DFT results

[r2SCAN+U+rVV10] TlBa₂MnCl₈ in P1̄: shortest Mn–Cl bond length = 2.30 Å, shortest Ba–Cl bond length = 2.98 Å, shortest Tl–Cl bond length = 3.07 Å
[r²SCAN] Pd₆PtZn₂ in P4₂/mnm: (ρλ)_max (worst transport axis) = 19.8 ×10⁻¹⁶ Ω m², spin polarisation of the current = 25 %
[r²SCAN] Zr₂CuAl₃ in P6₃/mmc: cell volume per atom = 16.9 A^3/atom
[r2SCAN+rVV10] BiInSn₂Te₄ in I4̄m2, recoil-free γ-ray resonance absorption by tin-119: mean isomer shift δ with respect to CaSnO₃ or SnO₂ = 3.42 mm/s
[r²SCAN] In4P6N12S in Cm: sulfur electric field gradient (Vzz) = -14.2 ×10²¹ V/m², asymmetry parameter η of the S EFG tensor = 0.94, magnitude of CQ(S) = 23.8 MHz, frequency of the uppermost S NQR line = 13.5 MHz
[HSE] Cs₂URu₃O₁₂ in R3̄m: calculated direct band gap = 0.09 eV
[r2SCAN+rVV10 shifted to the HSE06 gap] LiTcO₄·3H₂O in P6₃mc: n⊥c (λ = 589 nm) = 1.89, refractive index along the c axis at 589 nm = 1.85
[r²SCAN] La3Ga4Al4 in Immm: (ρλ)_max (worst transport axis) = 37.3 ×10⁻¹⁶ Ω m²